{"formula": "FePd2Cu", "sg": "P4/mmm", "case": "+0.75% uniaxial strain along [001]", "xc": "HISS", "remark": "doubtful: it relaxed to a cell whose proportions differ from the given one's by over 8%", "calculated band gap [eV]": 0.0}
{"formula": "RbAcTe2", "sg": "P63/mmc", "xc": "DFT (PBEsol)", "calculated smallest direct gap [eV]": 2.113}